Calculations on BaCa2Pt2 [Cmc21, #36] with r²SCAN yield a ΔHf of -0.82 eV/atom. With r2SCAN+rVV10, we obtain for Fr2Sb3 [Fmmm, #69] an average Fr Bader charge of 0.73 e and an average Sb Bader charge of -0.48 e.